DFT results

| Compound | Case | Theory | Remark | Reaction energy of the ligand's uptake [eV] |
|---|---|---|---|---|
| surface-fluorinated monoclinic HfO$_{2}$(-111) (F coverage: 18.3 atoms/nm²) | reaction Hf* + F* + H2(g) → HfH* + HF(g) at a top Hf atom (originally bonded to 6 F; already out on the surface, 6.3 Å from its lattice site), in a rebuilt form of the surface, 1.31 nm² cell | rev-vdW-DF2//r²SCAN+rVV10 | not checked against measurements; the surface has many rebuilt forms, and lower ones may exist; the surface is metastable, as it has a lower form | 2.33 |